Calculated properties

Calculations on the etch step (*Si)SiH3 + H2O(g) → *SiH + SiH3(OH)(g) (H2O breaking the last Si-Si back bond) on Si(111):H with one H per top Si (1.15 nm^2 surface supercell) with r2SCAN+rVV10 (remark: not checked against measurements) yield an adsorption energy before reaction (negative if bound) of -0.13 eV, an energy of the separated products relative to the separated reactants of -0.50 eV, an energy of reaction from the isolated reactants to the adsorbed products, without desorption of -0.68 eV and a desorption energy of the product molecule of 0.19 eV.
Calculations on the etch step (*O)2SiF2 + CHF3(g) → (*O)SiF3 + *OCHF2 (CHF3 breaking the Si-O back bond) on a-SiO2 (4.1 F/nm²) (reacting Si: initial d(Si-F) = 1.56, 1.58 Å, d(Si-O) = 1.60, 1.61 Å, 1.61 Å bond broken, 1.45 nm² supercell) with rev-vdW-DF2//r2SCAN+rVV10 (remark: not checked against measurements; one patch of a glass that a learned potential made; one site of one small amorphous model; the surface is metastable, as it has a lower form) yield a reactant adsorption energy (negative if bound) of -0.30 eV and a reaction energy from separated reactants to product of -0.11 eV.